Calculated properties

## trigonal MgAlCH in P3m1
r2SCAN meta-GGA results
calculated band gap: 1.33 eV

## monoclinic GaRh2La2(1 1 -1) in C2/c
RPBE results
adsorption energy of whole N2 in RPBE: -0.73 eV

## LAU-framework SiO2 at a temperature of 205 K and a pressure of 2 bar
PBE-D3(BJ) results
energy above the quartz form: 11.5 kJ/mol per T

## orthorhombic Ni2TbAs2(1 0 1) in Pnma
r2SCAN meta-GGA results
adsorption energy of whole CH4 in r2SCAN: -0.27 eV

## monoclinic AcSrI5 in P2/m
r2SCAN+rVV10 results
formation energy: -1.80 eV per atom

## monoclinic Sn4Sr3Se7 in P2_1/c
r2SCAN+rVV10 results
volume: 29.0 Å³ per atom

## monoclinic AlAcSi(1 1 2) in C2/m
r2SCAN meta-GGA results
work function: 3.62 eV

## Ti on nitride planes Al·Al·Al·Al·Al·Al·Al·Al·Al·Al·Al on GaN at +0% strain, In in channel plane 3
PBE results
remark: planes in order from the GaN
sheet density: 42.6 10¹²/cm²
least buckling of a nitride plane: 0.57 Å
depth of the electron gas: 5.66 Å
subband splitting: 1.01 eV